crystal	space group	system	theory	remark	calculated band gap [eV]	experiment
Mg2RuFeO6	R3	23% unlike-species pairs, R3 ordering	DFT-HSE06	doubtful: the run may have ended in a false, metastable or unconverged electronic or spin state	0.00	-
Si4CSn3	Pmm2	-	DFT-HSE06	-	0.00	-
rhombohedral selenium	R-3	external pressure of 3 GPa	PBEsol+D3+SOC	-	0.98	Se (rhombohedral (Se6 rings), R-3) at ambient pressure: band gap = 1.9 eV
Sn3HfSSe7	Cm	uniaxial strain ∥ [010]: +1%	HISS	-	0.78	-
KCd2F5	Immm	-	vdW-DF3-opt2	-	3.25	-
Kr	Fm-3m	at 2 GPa	rSCAN	-	8.11	Kr (solid) at ambient pressure: band gap = 11.6 eV (between occupied and unoccupied single-particle bands)
Ba6MgZn2In3	Immm	-	DFT-HSE06	-	0.00	-
Ti4PbSiN2	P-6m2	on the lattice of Ti4SnSiN2	DFT-HSE06	-	0.00	-